DFT results

We ran evGW0 on Hf2ON2 in R-3m and found that its computed Eg is 3.2 eV.
When Ba3IrO6 in R-3 is calculated with HSE06, the computed Eg is 1.9 eV.
We ran r2SCANh on TaNb2N5 in C2/m and found that its computed Eg is 2.2 eV.
We ran HSE06 on Na6MgSi8 in Pa-3 and found that its computed Eg is 2.3 eV.
When In2SbTe5 in C2/m is calculated with r2SCAN+rVV10, the computed Eg is 0.0 eV.
When LiOsO4 in I-4m2 is calculated with HSE06, the computed Eg is 1.9 eV.
When NaTlRhMo2O3(PO4)3 in P21/m is calculated with r2SCANh, the computed Eg is 0.9 eV.
We ran r²SCAN on LaPd3 in P63/mmc and found that its computed Eg is 0.0 eV. Experiment gives LaPd3 (Pm-3m) a band gap of 0 eV (a metal, no gap).
We ran r2SCAN+rVV10 on NiCu2GeP4 in P21/c and found that its computed Eg is 0.0 eV.
When Ni3Pd5 in Im-3m is calculated with r²SCAN, the computed Eg is 0.0 eV.
When magnesium metaborate (MgB2O4) in P21/c is calculated with HSE06, the computed Eg is 8.1 eV.
When Cs6LiTl5Sn7 in Cm is calculated with HSE06, the computed Eg is 1.2 eV.